First-principles data

| Compound | Symmetry | Theory | Shear modulus [GPa] | Young's modulus [GPa] | Poisson ratio | Density [g/cm³] | Hydrostatic bulk modulus [GPa] | Universal anisotropy index | measured |
|---|---|---|---|---|---|---|---|---|---|
| TiNb₂Pd | P4mm | r²SCAN | 52.3 | 142 | 0.36 | 8.37 | 168 | 0.15 | - |
| Ba₂SrCa | F4̄3m | r²SCAN | 6.7 | 16.8 | 0.25 | 2.98 | 11.1 | 4.5 | - |
| CoPt | C2/m | r²SCAN | 70.1 | 190 | 0.35 | 15.9 | 218 | 1.8 | CoPt (phase not stated): Young's modulus 196.13 GPa (tempered after quenching, partly ordered); CoPt (P4/mmm): density 15.5 g/cm³ (equiatomic permanent-magnet alloy) |
| Hf₄FeCo | I422 | r²SCAN | 39.9 | 108 | 0.36 | 12.8 | 129 | 1.2 | - |
| BaSeO3 | P21/m | r²SCAN | 26.6 | 67.8 | 0.28 | 5.02 | 48.3 | 0.64 | - |
| URhSi | Pnma | r²SCAN | 61.9 | 160 | 0.29 | 11.3 | 126 | 0.42 | - |
| RbCr₅S₈ | C2/m | r²SCAN | 39.1 | 97.2 | 0.24 | 3.76 | 61.4 | 0.49 | - |
| Ti₄ZnSnC₂ | P6̄m2 | r²SCAN | 95.1 | 232 | 0.22 | 5.80 | 139 | 0.16 | - |